W substituting for Al at the Σ7 (321)[-111] symmetric tilt grain boundary in CsCl-type RuAl (most stable site, one solute atom per 1.00 nm²) was studied in DFT (r2SCAN), where its shortest W–Ru interatomic distance involving the solute equals 2.54 Å, its shortest W–Al interatomic distance involving the solute equals 2.89 Å, its net atomic charge of the W solute (Bader) equals 0.88 e and its W solute Voronoi volume equals 13.7 Å3.
a substrate-free Hf0.5Zr0.5O2 film 6 cation layers thick, cut parallel to the (001) plane of the monoclinic P21/c crystal (Hf and Zr in alternate planes, 2×1 cell, bare, doped with 1 La for Hf and 1 F for O per 53 Å² cell, dopants in the middle layers) was studied in one-shot HSE06 on r²SCAN+rVV10 orbitals and geometries (remark: not checked against measurements), where its La solution energy with hexagonal La2O3 and HF as sources and monoclinic HfO2 and H2O as sinks equals -0.408 eV per La.
Within r²SCAN on HSE06 geometries, a nearest-neighbor F_O–P_Si pair in Si2N2O (Cmc2_1) (charge -1, spin 1/2, about C1 symmetry, nucleus: Si with 1 O at 1.63 Å and 3 N at 1.71 to 1.75 Å, 3.09 Å from the atom with the most spin) (remark: this charge is never the stable one; the isotropic part lacks core polarization) is found to have a Si-29 contact hyperfine constant of -92.3 MHz and an anisotropic ²⁹Si hyperfine constant b (A∥ = a + 2b) of -3.92 MHz.
Within LAK on r²SCAN geometries, an O atom (bonded to 2 In, 1 Ga and 1 Zn; 3.65 Å from the defect) at an O vacancy holding one H (charge -1; as H on metal; the missing O was bonded to 1 In, 1 Ga and 1 Zn; nearest metals Ga at 1.7 Å, Zn at 1.7 Å, In at 2.4 Å, Ga at 2.6 Å and In at 2.9 Å) in amorphous InGaZnO4 (remark: such values missed their lab check; a learned potential made the glass; it may ionize in a larger cell; metals trap two of the electrons, and in HSE06 such forms are almost never as stable as charge +1) is found to have a ¹⁷O quadrupole coupling constant (C_Q) of 1.15 MHz.
Within hybrid DFT (HSE06), a nearest-neighbor Si_As–Li_i pair in zinc-blende GaAs (lowest-energy configuration for each charge state) is found to have a relaxation volume of the defect with charge 0 of 6.2 Å3, a rate of change of formation energy with (001) in-plane biaxial tensile strain at charge 0 of -32 meV/%, a strain derivative of the defect formation energy for uniaxial stress along [110] (tensile strain positive), charge state 0, minimum over defect orientations of -18 meV/% and a rate of change of the formation energy with uniaxial-stress tensile strain along [110], q = 0, highest value over orientations of -14 meV/%.
Within DFT (r2SCAN), polar orthorhombic (Pca21) Hf0.5Zr0.5O2 with Se on 3.12% of the anion sites (stress-free, one quasi-random Hf16Zr16O62Se2 cell, uniform polarization reversal through the tetragonal structure) (remark: the same calculation in r2SCAN+rVV10 missed its lab check; the tetragonal structure is distorted; real films switch at far lower fields) is found to have an Ec,int from the path's maximum slope, forward direction of 14.4 MV/cm and an intrinsic Ec from the steepest slope of the path (backward) of 12.2 MV/cm.
Within rev-vdW-DF2, SiH3N(CH3)2/ScSi(010) (Sc/Si-terminated, axis convention c < a < b) (remark: this method missed its lab check; some starts fell apart, so it may be short-lived) is found to have an adsorption energy E_ads (negative = bound) of -1.72 eV and an energy of formation from CH4(g), NH3(g), SiH4(g) and H2(g) of -0.10 eV.
perovskite-type SrZrO3 in which sodium replaces 1 of the strontium atoms and fluorine replaces 1 of the oxygen atoms in 8 formula units (lowest-energy configuration found, zero stress, space group Pm) was studied in r²SCAN+rVV10 (remark: not checked against measurements), where its average Sr–ligand bond length equals 2.660 Å, its shortest Sr bond length equals 2.483 Å, its effective coordination number of Sr equals 7.8, its maximum displacement d_max of Sr from its ideal site equals 0.26 Å, its average Na–ligand bond length equals 2.592 Å and its shortest Na bond length equals 2.411 Å.
Within HSE06 on r²SCAN geometries, an O atom (bonded to 2 In and 1 Zn; to 2 In and 2 Zn without the defect; 3.80 Å from the defect) at interstitial H (charge +1; as a hydroxyl; nearest metals Zn at 2.5 Å, Zn at 2.6 Å, In at 2.8 Å, In at 2.8 Å and In at 3.2 Å) in amorphous In-Ga-Zn oxide (In:Ga:Zn = 2:1:2) (remark: such values missed their lab check; a learned potential made the glass; includes a lasting rearrangement of the glass; the sign means little, as η is near 1) is found to have a ¹⁷O quadrupole coupling constant (C_Q) of 3.39 MHz.
A Zn atom (bonded to 4 O; 3.48 Å from the defect) at an O vacancy holding one H (charge -1; as H on metal; the missing O was bonded to 4 Zn; nearest metals Zn at 1.6 Å, Zn at 1.6 Å, Zn at 1.8 Å, Zn at 2.1 Å and Zn at 3.3 Å) in amorphous InZnO_x (In/Zn = 1/2) was studied in HSE06 on r²SCAN geometries (remark: such values missed their lab check; a learned potential made the glass; it may ionize in a larger cell; metals trap two of the electrons, and in HSE06 such forms are almost never as stable as charge +1; the sign means little, as η is near 1), where its ⁶⁷Zn quadrupole coupling constant (C_Q) equals 17.9 MHz.
Within optB88-vdW//rev-vdW-DF2, the reaction Ru(PhEt)* → Ru(cyclo[C(CH2CH2)CHCHCHCHCH])* + H* on Ru(10-15) precovered with 13.3 O per nm² (1.35 nm² cell, PhEt: ethylbenzene) (remark: the same calculation in rev-vdW-DF2 missed its lab check on clean surfaces' barriers; the layer rearranges into a higher form than its reference, and a lower one may exist; the surface itself rearranges; the search may have missed a lower arrangement of the layer) is found to have a reverse activation energy relative to the separately adsorbed products of 0.99 eV.
Within DFT (r2SCAN), an O atom (bonded to 1 In and 2 Ga; 2.59 Å from the defect) at an O vacancy holding two H (charge 0; as two H on metals; the missing O was bonded to 1 In and 2 Ga; nearest metals Ga at 1.6 Å, Ga at 2.1 Å, In at 2.4 Å, Ga at 3.2 Å and Ga at 3.6 Å) in amorphous InGaO_x (In/Ga = 1/5) (remark: not checked against measurements; a learned potential made the glass; with the core hole its sign may differ) is found to have an O 1s BE shift (initial state only) vs. mean O BE of the defect-free film of -0.74 eV and an O 1s BE shift (initial state only, same atom, defective minus pristine) of 0.01 eV.
Within harmonic transition-state theory on optB88-vdW//rev-vdW-DF2, the reaction RhCl(CO)2* → Rh(CO)2* + Cl* on Si-terminated MnP-type RhSi(011) (axes b < a < c) precovered with 7.6 CH3 per nm² (A = 1.58 nm²) (remark: the same calculation in rev-vdW-DF2 missed its lab check on clean surfaces' barriers; the surface itself rearranges; the layer rearranges into a higher form than its reference, and a lower one may exist; the barrier may be too high, as the path starts above the reactants' lowest state; the search may have missed a lower arrangement of the layer; may be too fast, as any rise to the separated fragments isn't counted) is found to have a log10 of the forward rate constant in s⁻¹ at 200 °C of 7.4, a log10 of the forward rate constant in s⁻¹ at 300 °C of 8.4 and a log10 of the forward rate constant in s⁻¹ at 400 °C of 9.2.
Within r²SCAN+rVV10 on rescaled r²SCAN geometries, S bound to the Si vacancy in VSi2 (P6_222) (S neighbouring 5 V and 7 Si, vacancy creation included, S from H2S precursor giving off H2, Si removed to its elemental phase) (remark: not checked against measurements) is found to have a solution energy without ZPE correction of 0.84 eV and a heat of solution with the ZPE correction calculated in r2SCAN of 0.76 eV.
the gas-phase oxidative addition Rh(MeCp) + CH3OH → RhH(CH3O)(MeCp) was studied in ωB97X-D3(BJ), where its Δ‡S at 298 K and 1 bar (triplet path, vs. separated reactants) equals -153.4 J/(mol K) and its ZPE(TS) − ZPE(separated reactants) for the triplet channel equals -9.3 kJ/mol.
Within HSE06 ΔSCF on r²SCAN+rVV10 geometries, a surface O atom (bonded to Si; accepting 3 H bonds from N; level with the adsorbate-free surface's top heavy atom) beside reacted Ta(NtBu)(NEt2)3 (turned into C16H40N4Ta (with H from the slab, with no bond to the surface)) on β-Si3N4(0001) (6.0 OH/nm², 6.0 NH/nm²) (adsorbate coverage of 0.67 per nm²) (remark: its lab check passed, but had no case like this; the surface is metastable, as it has a lower form; other products may be lower) is found to have an EB(O 1s) (adsorbate-free surface E_vac = 0, calibrated to one experimental line) of 534.99 eV.
A nearest-neighbor Nb_Zr–F_i pair in monoclinic ZrO2 (charge -1, spin 1/2, about C1 symmetry, nucleus: F with 3 Zr at 2.19 to 2.40 Å and 4 O at 2.29 to 2.45 Å, part of the defect, 3.31 Å from the atom with the most spin) was studied in hybrid DFT (HSE06), where its spin density integrated over the atom's Voronoi cell equals 0.004 electrons.
A nearest-neighbor Sr_Hf–V_O pair in o-HfO2 (Pca2_1) (+1 charge state, spin-1/2, at the O site with 3 Hf neighbors at an average distance of 2.10 Å, near-C1 symmetry) was studied in DD-PBE0 on HSE06 geometries (remark: this charge is never the stable one; the electron may be partly the host's own), where its spin population summed over all Hf atoms equals -0.03 electrons, its spin population summed over all O atoms equals 1.02 electrons and its spin population summed over all Sr atoms equals 0.01 electrons.
Ge_i migration in zircon-type HfSiO4 (path: the lowest for long-range travel along one line, charge +4) was studied in hybrid DFT (HSE06) (remark: depends on the cell's size; a rival form or path lies close; not checked against measurements), where its lowest principal value of the elastic dipole difference, saddle point minus orientation-averaged ground state (positive = expansive) equals -7.0 eV, its intermediate principal component of the activation elastic dipole, saddle point minus orientation-averaged ground state (positive if it expands the crystal) equals -4.6 eV and its largest principal value of the saddle-point elastic dipole tensor relative to the orientationally averaged ground-state dipole tensor (positive for lattice expansion) equals 7.1 eV.
Within RPBE//r²SCAN+rVV10, the removal of one surface atom as AlF3(g) on initially bare α-Al2O3(0001), after replacing 10.2 O per nm² by 2 F each (1.37 nm² cell) (remark: not checked against measurements; a rebuilt layer, which a real surface needn't reach; an upper bound) is found to have a removal energy at the easiest site found, with any ligands taken from the surface of 2.30 eV.
CHCHCHCHCH adsorbed on the Al-terminated NiAl(100) surface was studied in optB88-vdW//rev-vdW-DF2 (remark: the same calculation in rev-vdW-DF2 missed its lab check), where its formation energy w.r.t. CH4(g) + H2(g) equals 3.70 eV.
The reaction In-O + NH3 → In-NH2 + H-O of one molecule with one In-O bond in amorphous In2O3 (at one 2.15 Å bond picked as typical, with the attacked In bonded to 5 O, and the leaving O to 4 In at angles of 99°, 102° and 107° to the bond) was studied in r²SCAN+rVV10 (remark: a learned potential made the glass; other bonds change too), where its zero-point energy correction to the pre-reaction complex energy (relative to the free gas and the empty glass) equals 0.11 eV.
a substrate-free Hf0.5Zr0.5O2 film 6 cation layers thick, cut parallel to the (001) plane of the monoclinic P21/c crystal (alternate Hf and Zr planes, 2×1 cell, no passivation, 2 Nd for Hf and 1 V_O per 53 Å² of cell area, dopants just beneath the outermost cation layer of the face with the lower vacuum level before doping) was studied in r²SCAN on r²SCAN+rVV10 geometries (remark: not checked against measurements; the doped film is only metastable; includes a move of the O vacancy to the surface), where its Nd incorporation energy from hexagonal Nd2O3 with monoclinic HfO2 formed equals 0.479 eV per Nd and its change in vacuum level difference upon doping (initially higher-E_vac face minus initially lower-E_vac face) equals 1.36 eV.
Within CCSD(T)//ωB97X-D3(BJ), the gas-phase ligand exchange MoO2F2 + SiCl4 → MoO2ClF + SiCl3F (remark: not checked against measurements) is found to have an enthalpy change from reactants to products at 298 K of -62.2 kJ/mol.
Within DFT (r2SCAN), Ga on an interstitial site at the Frank sessile partial dislocation of interstitial type in Si (Fd-3m) (Burgers vector 1/3⟨111⟩, line along ⟨110⟩, fault plane (111), core structure: 5/7 ring, with every atom fourfold, one defect per 15.4 Å of line) (remark: this method missed its lab check) is found to have a binding energy to the dislocation in charge state +1 (positive = attractive) of 1.46 eV.
A surface Pt atom (bonded to H and 9 Pt, and to C of the adsorbate; 0.2 Å above the adsorbate-free surface's top heavy atom) beside reacted dicobalt hexacarbonyl tert-butylacetylene (split into C12H9Co2O6 (on Pt) and H (on Pt)) on Pt(111) (clean surface) (adsorbate coverage of 0.94 per nm²) was studied in r²SCAN+rVV10 (remark: other products may be lower), where its Pt–H bond length equals 1.92 Å, its min. Pt-Pt bond distance equals 2.71 Å, its maximum bond distance r_max(Pt–Pt) equals 2.97 Å and its r(Pt_surf–C_ads) equals 2.15 Å.
Within ωB97M-V/C-PCM//B3LYP-D4, Si–Si bond cleavage in the SiGe cluster model SiF3-Si(SiH3)(GeH3)2 by HF2⁻ in aqueous solution (associative attack at 1 molar etchant, with 3 more water molecules included explicitly) (remark: this method missed its lab check; the vibrations don't confirm a saddle) is found to have a Gibbs energy of the third transition state relative to the separated reactants, Si-Si breaks, 25 °C of 28.8 kJ/mol.
Vacancy-mediated migration of Be in Al2Au (Fm-3m) (substituting for Al, as a complex with a vacant Al site) was studied in DFT (r2SCAN) (remark: not checked against measurements; activation energies built on it missed their lab check), where its 3D migration barrier equals 1.14 eV and its energy of the highest solute–vacancy exchange transition state above the lowest-energy solute–vacancy pair equals 1.14 eV.
Within DFT (r2SCAN), Co_Ti in TiZrPb2O6 (R3m) is found to have a Bader charge of the Co atom in charge state +4 of 1.77 e, a Bader charge of the Co atom in charge state +1 of 1.77 e, a Bader charge of the Co atom in charge state 0 of 1.70 e, a Bader charge of the Co atom in charge state -1 of 1.52 e and a Bader charge of the Co atom in charge state -2 of 1.38 e.
gaseous Ge(vinyl)3 (name: trivinylgermanium) was studied in binary-encounter-Bethe (BEB) theory on G0W0 levels//ωB97X-D3(BJ) (remark: this method missed its lab check), where its peak electron-impact total ionization cross section (TICS) equals 19.9 Å².
Within B2GP-PLYP-D3(BJ)//ωB97X-D3(BJ), dissociative ionization of isolated Pt(NH2)(2,4-pentanedionate) by electron impact, forming Pt(NH2) plus a rearranged 2,4-pentanedionate cation and 2 electrons (acac: acetylacetonato) (remark: not checked against measurements) is found to have a thermochemical onset at 0 K of 11.99 eV.
Within DFT (r2SCAN), the Mn-Ti pair (Mn on Cu's site and Ti on Cu's site) in Cu (Fm-3m) (108-site supercell, 3.56 Å apart, on lattice sites 3.57 Å apart, sharing 4 host neighbours) is found to have a change in total relaxation volume on association of the two defects of 0.0 Å3, a maximum host-atom displacement of 0.06 Å, a Mn Bader charge of 0.73 e, a closest Mn-Cu contact of 2.56 Å, a Mn off-site displacement of 0.00 Å and a Ti Bader charge of 1.39 e.